Computed values

compound	case	method	remark	desorption energy of the etch product [eV]
clean amorphous Al<sub>2</sub>O<sub>3</sub> surface	reaction Al(CF3COO)3* + 3 H* (on O) → Al vacancy holding 3 H + Al(CF3COO)3(g) at a top Al atom (originally bonded to 3 O), 1.11 nm² slab cell	HSE06-D3(BJ)//r2SCAN+rVV10	not checked against measurements; crowded by its periodic images; one patch of a glass that a learned potential made	4.91
α-AlF3(01-12) with one added AlF3 unit	reaction AlI* + 2 F* → AlF2I(g) at the added Al atom (originally bonded to 5 F), 1.92 nm² cell	RPBE//r2SCAN+rVV10	not checked against measurements	1.62